Computed values

dimerized Si(100)-(2×1) with one terminal Si-Cl bond per dimer atom, etch step Cl2(g) → Cl (on the site's neighbour Si) + Cl (on the site's own Si), with the surface's Si-Si parted (the first reaction of Cl2 near the Si-O back bond of (*O)(*Si)(*SiCl)SiCl; O inserted in one of its back bonds), A_cell = 1.18 nm²; transition-state theory on r²SCAN+rVV10 (remark: this method missed its lab check on barriers; another bond may react more easily); log10 of the elementary-step rate per free surface site in s⁻¹ from the gas at p = 1 Torr and T = 25 °C: -4.4; log10 of the elementary-step rate per free surface site in s⁻¹ from the gas at p = 1 Torr and T = 250 °C: -1.4; log10 of the elementary-step rate per free surface site in s⁻¹ from the gas at p = 1 Torr and T = 600 °C: 0.3; base-10 logarithm of the first-order rate constant in s⁻¹ for reaction of the adsorbed reactant at 25 °C: 2.3; base-10 logarithm of the first-order rate constant in s⁻¹ for reaction of the adsorbed reactant at 250 °C: 6.4